With r2SCAN with spin–orbit coupling, we obtain for Al₂SrH₂ (No. 164) (remark: The undoped crystal's own electrons and holes change the coefficient by 10 μV/K or more up to 10²⁰ per cm³ at 300 K, up to 10²⁰ at 600 K and up to 10²⁰ at 900 K, and the second set's often at heavier doping and lower temperature too. Those values, of which some even have their sign reversed, hang on the overlap, and on giving electrons and holes the same relaxation time. r2SCAN can close a real gap. HSE06 gives these bands no gap) an undoped electrical conductivity over relaxation time along the a axis at 300 K of 46 ×10¹⁸ per Ω m s, an undoped electrical conductivity over relaxation time along the a axis at 600 K of 49 ×10¹⁸ per Ω m s, an undoped electrical conductivity over relaxation time along the a axis at 900 K of 53 ×10¹⁸ per Ω m s, an intrinsic c-axis conductivity per unit relaxation time (σ_c/τ) at T = 300 K of 29 ×10¹⁸ per Ω m s, an intrinsic c-axis conductivity per unit relaxation time (σ_c/τ) at T = 600 K of 30 ×10¹⁸ per Ω m s and an intrinsic c-axis conductivity per unit relaxation time (σ_c/τ) at T = 900 K of 33 ×10¹⁸ per Ω m s.

With r2SCAN with spin–orbit coupling, we obtain for Zn2GeTe4 (I-42m) (remark: The undoped crystal's own electrons and holes change the coefficient by 10 μV/K or more up to 10¹⁸ per cm³ at 600 K and up to 10¹⁹ at 900 K, and the second set's often at heavier doping and lower temperature too. Those values hang on the gap, and on giving electrons and holes the same relaxation time. r2SCAN usually makes a gap too narrow. HSE06 gives these bands a gap of 0.88 eV) an undoped electrical conductivity over relaxation time along the a axis at 300 K of 8.6e-05 ×10¹⁸ per Ω m s, an undoped electrical conductivity over relaxation time along the a axis at 600 K of 0.033 ×10¹⁸ per Ω m s, an undoped electrical conductivity over relaxation time along the a axis at 900 K of 0.32 ×10¹⁸ per Ω m s, an intrinsic c-axis conductivity per unit relaxation time (σ_c/τ) at T = 300 K of 7.7e-05 ×10¹⁸ per Ω m s, an intrinsic c-axis conductivity per unit relaxation time (σ_c/τ) at T = 600 K of 0.028 ×10¹⁸ per Ω m s and an intrinsic c-axis conductivity per unit relaxation time (σ_c/τ) at T = 900 K of 0.27 ×10¹⁸ per Ω m s.

With r2SCAN with spin–orbit coupling, we obtain for Ga₂InAg₃Se₆ (No. 82) (remark: The undoped crystal's own electrons and holes change the coefficient by 10 μV/K or more up to 10¹⁹ per cm³ at 900 K, and the second set's often at heavier doping and lower temperature too. Those values, of which some even have their sign reversed, hang on the gap, and on giving electrons and holes the same relaxation time. r2SCAN usually makes a gap too narrow. HSE06 gives these bands a gap of 1.21 eV) an undoped conductivity σ divided by scattering time τ at 600 K of 0.0051 ×10¹⁸ per Ω m s and an undoped conductivity σ divided by scattering time τ at 900 K of 0.091 ×10¹⁸ per Ω m s.

With r2SCAN with spin–orbit coupling, we obtain for BaSb₂ (No. 11) (remark: The undoped crystal's own electrons and holes change the coefficient by 10 μV/K or more up to 10²⁰ per cm³ at 300 K, up to 10²⁰ at 600 K and up to 10²⁰ at 900 K, and the second set's often at heavier doping and lower temperature too. Those values, of which some even have their sign reversed, hang on the overlap, and on giving electrons and holes the same relaxation time. r2SCAN can close a real gap. HSE06 gives these bands no gap) an undoped electrical conductivity over relaxation time along the best-conducting direction at 300 K of 15 ×10¹⁸ per Ω m s, an undoped electrical conductivity over relaxation time along the best-conducting direction at 600 K of 23 ×10¹⁸ per Ω m s, an undoped electrical conductivity over relaxation time along the best-conducting direction at 900 K of 34 ×10¹⁸ per Ω m s, a second-largest principal value of intrinsic σ/τ at 300 K of 10 ×10¹⁸ per Ω m s, a second-largest principal value of intrinsic σ/τ at 600 K of 14 ×10¹⁸ per Ω m s and a second-largest principal value of intrinsic σ/τ at 900 K of 17 ×10¹⁸ per Ω m s.

With HSE06 with spin–orbit coupling, we obtain for InCd₂CuS₄ (No. 121) an undoped electrical conductivity over relaxation time along the a axis at 900 K of 0.00091 ×10¹⁸ per Ω m s and an intrinsic c-axis conductivity per unit relaxation time (σ_c/τ) at T = 900 K of 0.00087 ×10¹⁸ per Ω m s.

With r2SCAN with spin–orbit coupling, we obtain for TiSc₂Ag₂S₆ (No. 162) (remark: The undoped crystal's own electrons and holes change the coefficient by 10 μV/K or more up to 10¹⁸ per cm³ at 600 K and up to 10¹⁹ at 900 K, and the second set's often at heavier doping and lower temperature too. Those values hang on the gap, and on giving electrons and holes the same relaxation time. r2SCAN usually makes a gap too narrow. HSE06 gives these bands a gap of 1.23 eV) an undoped conductivity σ divided by scattering time τ at 600 K of 0.017 ×10¹⁸ per Ω m s and an undoped conductivity σ divided by scattering time τ at 900 K of 0.30 ×10¹⁸ per Ω m s.

Calculations on MgCu₂Se₂ (No. 166) with HSE06 with spin–orbit coupling yield an undoped conductivity σ divided by scattering time τ at 900 K of 0.0022 ×10¹⁸ per Ω m s.

With HSE06 with spin–orbit coupling, we obtain for HgCuAgGeS₄ (No. 82) an undoped conductivity σ divided by scattering time τ at 600 K of 0.00023 ×10¹⁸ per Ω m s and an undoped conductivity σ divided by scattering time τ at 900 K of 0.013 ×10¹⁸ per Ω m s.

With r2SCAN with spin–orbit coupling, we obtain for Ag₂As₃ (No. 12) (remark: The undoped crystal's own electrons and holes change the coefficient by 10 μV/K or more up to 10¹⁹ per cm³ at 600 K and up to 10²⁰ at 900 K, and the second set's often at heavier doping and lower temperature too. Those values, of which some even have their sign reversed, hang on the gap, and on giving electrons and holes the same relaxation time. r2SCAN usually makes a gap too narrow. HSE06 gives these bands a gap of 0.75 eV) an undoped σ/τ along the least conducting axis at 300 K of 0.00060 ×10¹⁸ per Ω m s, an undoped σ/τ along the least conducting axis at 600 K of 0.10 ×10¹⁸ per Ω m s and an undoped σ/τ along the least conducting axis at 900 K of 0.77 ×10¹⁸ per Ω m s.

Calculations on ordered InAs₀.₅P₀.₅ (No. 115) with r2SCAN with spin–orbit coupling (remark: The undoped crystal's own electrons and holes change the coefficient by 10 μV/K or more up to 10¹⁸ per cm³ at 600 K and up to 10¹⁹ at 900 K, and the second set's often at heavier doping and lower temperature too. Those values hang on the gap, and on giving electrons and holes the same relaxation time. r2SCAN usually makes a gap too narrow. HSE06 gives these bands a gap of 0.81 eV) yield an undoped electrical conductivity over relaxation time along the a axis at 300 K of 4.3e-05 ×10¹⁸ per Ω m s, an undoped electrical conductivity over relaxation time along the a axis at 600 K of 0.020 ×10¹⁸ per Ω m s, an undoped electrical conductivity over relaxation time along the a axis at 900 K of 0.20 ×10¹⁸ per Ω m s, an intrinsic c-axis conductivity per unit relaxation time (σ_c/τ) at T = 300 K of 4.2e-05 ×10¹⁸ per Ω m s, an intrinsic c-axis conductivity per unit relaxation time (σ_c/τ) at T = 600 K of 0.020 ×10¹⁸ per Ω m s and an intrinsic c-axis conductivity per unit relaxation time (σ_c/τ) at T = 900 K of 0.20 ×10¹⁸ per Ω m s.

With HSE06 with spin–orbit coupling, we obtain for Cu3VO4 (I-42m) an undoped electrical conductivity over relaxation time along the a axis at 900 K of 0.00017 ×10¹⁸ per Ω m s and an intrinsic c-axis conductivity per unit relaxation time (σ_c/τ) at T = 900 K of 0.00014 ×10¹⁸ per Ω m s.

Calculations on SnTe₂S₆ (No. 12) with r2SCAN with spin–orbit coupling (remark: The undoped crystal's own electrons and holes change the coefficient by 10 μV/K or more up to 10¹⁸ per cm³ at 600 K and up to 10¹⁹ at 900 K, and the second set's often at heavier doping and lower temperature too. Those values hang on the gap, and on giving electrons and holes the same relaxation time. r2SCAN usually makes a gap too narrow. HSE06 gives these bands a gap of 1.13 eV) yield an undoped conductivity σ divided by scattering time τ at 600 K of 0.0042 ×10¹⁸ per Ω m s and an undoped conductivity σ divided by scattering time τ at 900 K of 0.10 ×10¹⁸ per Ω m s.